formula; symmetry; method; result
ScRhPdSn; F-43m; r2SCAN; "electron occupation of the 5s subshell per tin atom 1.3; band center ε_5s − E_F of occupied Sn states -8.50 eV; electron occupation of the 5p subshell per tin atom 2.9; band center ε_5p − E_F of occupied Sn states -3.75 eV"
Al₃CuHf₂Ir₂Zr; Amm2; r2SCAN; "electron occupation of the 5d subshell per hafnium atom 3.0; band center ε_5d − E_F of occupied Hf states -3.04 eV; electron occupation of the 4d subshell per zirconium atom 3.0; band center ε_4d − E_F of occupied Zr states -2.85 eV; electron occupation of the 5d subshell per iridium atom 8.0; band center ε_5d − E_F of occupied Ir states -3.35 eV"